First-principles data

compound, symmetry, system, functional, remark, result, expt.
Nb3Be3C, Fd-3m, -, r²SCAN, -, shear modulus 124 GPa; Young's modulus 290 GPa, -
SnAlNb₆ (201) surface, Pm3̄, -, r²SCAN, -, work function 4.00 eV, -
Ba8Ta7TcO16N8, P4mm, -, r²SCAN, -, net magnetic moment 0.00 μB per atom, -
ZnSrOS, P6₃mc, -, r²SCAN, -, density 4.35 g/cm³; energy above competing phases -3 meV/atom; cohesive energy 4.32 eV/atom, -
scheelite-type LuVO4, I41/a, (001) surface, RPBE, -, adsorption energy of H by RPBE 0.30 eV, -
Ta₂CaO₆ (101) surface, Pmma, -, "HSE06, as a correction to r2SCAN", about 0.4 eV less on a face of like energy, electron affinity by HSE06 3.19 eV; ionisation energy by HSE06 at the most stable face 7.49 eV, -
rhombohedral Bi, R-3m, (0001) surface, r2SCAN+rVV10, -, surface energy 0.32 J/m², Bi (phase not stated): mean surface energy = 0.5 J/m² (513 K)
NbZrSi, Pnma, temperature: 1600, PET-MAD, -, "difference between the largest and the smallest expansion along the cell's axes, from 300 K to 1600 K, in dynamics under a universal potential 5.6 10⁻⁶/K", -
Zn₃RuSc₂ (101̄1) surface, R3̄m, -, r²SCAN, "on the second side of (10−11), nearest to Sc and Zn", barrier to splitting adsorbed N2 in r2SCAN 1.27 eV, -
Ti₂Tb₂O₅S₂, I4/mmm, -, r²SCAN, -, density 5.65 g/cm³; energy above competing phases -39 meV/atom, -
chalcopyrite MgGeP₂, -, -, r2SCAN+rVV10, -, bulk modulus 73 GPa, -
Sr₂PoTe, P4/nmm, -, HSE, -, calculated least direct gap 2.31 eV, -